DFT results

NiSi(010) (Pnma, b < a and b < c) with 0.9 I atoms per nm² adsorbed on the clean surface, 1.13 nm² cell / r2SCAN+rVV10 (remark: the starting surface has a lower form) / number of broken back bonds in the cell 0.0
methylated amorphous SiO2 (a model of SiOCH), with 2.8 Si-CH3 and 1.4 OH per nm², reaction Ru(tmm)(CO)3 → Ru(tmm)(CO)2* + CO (Ru(tmm)(CO)3 = tricarbonyl(trimethylenemethane)ruthenium) at a full inhibitor layer of butylphosphonic acid (bound by BuPO3H2 + OH* → PC4H10O3* + H2O; 0.7 per nm²), 1.45 nm² cell, gas at 10 Pa / transition-state theory on ωB97M-V//r2SCAN+rVV10 (remark: not checked against measurements; one patch of a glass that a learned potential made; the slab may have a lower form; with estimated vibrations) / log10 of the net rate per site in s⁻¹, ignoring competing reactions (150 °C) -13.2 / log10 of the net rate per site in s⁻¹, ignoring competing reactions (250 °C) -10.8 / log10 of the net rate per site in s⁻¹, ignoring competing reactions (350 °C) -9.1
cubic W in Im3̄m, in biaxial tension in (111), equal strains in the plane, free along its normal / r2SCAN meta-GGA / stiffness of the softest long-wavelength acoustic wave (at 10% biaxial strain) 47.9 GPa
gaseous Ta(vinyl)F4, name: tetrafluoro(vinyl)tantalum / binary-encounter-Bethe (BEB) theory on Hartree-Fock orbitals with an ωB97M-V threshold (remark: not checked against measurements; Hartree-Fock's electronic state may differ from DFT's) / total electron-impact ionization cross section at 100 eV 11.1 Å² / total electron-impact ionization cross section at 200 eV 9.87 Å² / total electron-impact ionization cross section at 500 eV 6.38 Å² / total electron-impact ionization cross section at 1000 eV 4.03 Å²
TiBr₃/Al₃Ti(110) (Al-terminated) / rev-vdW-DF2 (remark: the program warned about an electronic state) / zero-point energy change on adsorption 0.02 eV / net Bader charge on the adsorbate -0.94 e / work function change on adsorption (one adsorbate per 1.4 nm²) 0.27 eV / highest harmonic wavenumber of the adsorbate 272 cm-1
the reaction Co(CO)(NO)* → Co(CO)* + NO* on Si-terminated CoSi2(111) / optB88-vdW//rev-vdW-DF2 (remark: the same calculation in rev-vdW-DF2 missed its lab check; the saddle has no imaginary mode on a rigid slab) / activation barrier from the adsorbed reactant 0.58 eV
dissociative electron attachment to gas-phase In(OH) giving In⁻ + OH / PBE0-D3(BJ)//ωB97X-D3(BJ) (remark: not checked against measurements; an atom's spin-orbit lowering may be too small) / thermochemical threshold energy at 0 K 3.51 eV
gaseous Se(NH2)(OiPr), name: amido(isopropoxo)selenium / binary-encounter-Bethe (BEB) theory on Hartree-Fock orbitals with an ωB97M-V threshold (remark: not checked against measurements) / peak total electron-impact ionization cross section 15.6 Å² / electron energy at the peak of the ionization cross section 76 eV
interstitial H in a stack of amorphous Al₂O₃ sandwiched between W(110) electrodes, with an excess of 6.2 O per nm², 1.2 Å from the electrode's outer plane at interface 1, 8.8×10¹³ per cm² / LAK (remark: one site in one model; only its sign was checked against measurements) / shift of the electron barrier (positive if the effective work function rises) 0.01 eV
isolated Nb adatom on Co(0001) / r2SCAN+rVV10 (remark: this method missed its lab check on barriers) / hopping diffusion barrier in the easiest direction 0.199 eV
(0001) surface of titanium carrying 0.8 I per nm² on the terrace, etch step *TiI + *I → TiI2(g) (the Ti is an adatom, and takes I from the terrace), 1.19 nm² cell / r2SCAN+rVV10 (remark: not checked against measurements; r2SCAN+rVV10's magnetism here may be an artefact; the saddle may be that of another motion) / activation barrier 0.10 eV / reverse barrier (from the adsorbed products) 0.06 eV
AlN(0001) with three NH₂ and one NH₃ per four outermost Al atoms, one on each, surface N atom (bonded to 3 H and Al; donating 2 H bonds to N, donating an H bond to O; 0.1 Å below the adsorbate-free surface's top heavy atom) beside reacted hexafluoroacetylacetone (enol) (split into C5HF6O2 (with no bond to the surface) and H (on N)), coverage 1.00 per nm² / PBEsol ΔSCF on r2SCAN+rVV10 geometries (remark: its lab check passed, but had no case like this; the slab has an unscreened polarization field; the slab's own field lowers the top's lines by roughly 0.55 eV against the substrate's; other products may be lower) / core-level N 1s binding energy (from the vacuum level of the adsorbate-free surface, calibrated to one measured line) 402.95 eV / core-level N 1s binding-energy shift (relative to the substrate's own line) 2.11 eV
amorphous Al₂O₃ with 7.2×10¹⁴ OH/cm², MoCl5 adsorbed on a full inhibitor layer of CF3COOH (bound by CF3COOH + OH* → C2O2F3* + H2O; 3.6 per nm²), 1.11 nm² cell / optB88-vdW//r2SCAN+rVV10 (remark: not checked against measurements; includes a rearrangement of the surface; one patch of a glass that a learned potential made; the slab has a lower form) / molecular adsorption energy (negative if bound) -0.96 eV
subsurface interstitial H under the Ru/Si-terminated CsCl-type RuSi(110) surface, the most weakly bound atom of an adsorbed layer of 9.6 H atoms/nm² (7 per cell), with the others left on the surface, most stable site up to 2.15 Å deep / rev-vdW-DF2 / vibrational frequency of H in the fixed host (lowest of three modes) 772 cm⁻¹ / vibrational frequency of H in the fixed host (middle of three modes) 898 cm⁻¹ / vibrational frequency of H in the fixed host (highest of three modes) 1070 cm⁻¹
an isolated pair of neutral Ti atoms, lowest electronic state found, relative to the separate atoms / scalar-relativistic PBE0 (remark: not checked against measurements) / interaction energy (1.8 Å apart) -1.055 eV
post-reaction complex for the gas-phase ligand metathesis BCl₃ + AlI₃ → BCl₂I + AlClI₂, singlet / ωB97X-D3(BJ) / B-Cl distance (bond that the reaction breaks) 4.19 Å / B-Cl Mayer bond order (bond that the reaction breaks) 0.00 / Al-I distance (bond that the reaction breaks) 2.76 Å / Al-I Mayer bond order (bond that the reaction breaks) 0.49 / B-I distance (bond that the reaction forms) 2.14 Å / B-I Mayer bond order (bond that the reaction forms) 1.14